| compound | functional | magnetic moment [Bohr magnetons per atom] | experiment |
|---|---|---|---|
| xifengite (Fe5Si3) | GGA-PBE | 1.0 | saturation moment per atom 0.606 μB (D8_8 (Mn5Si3 type), 0 K) |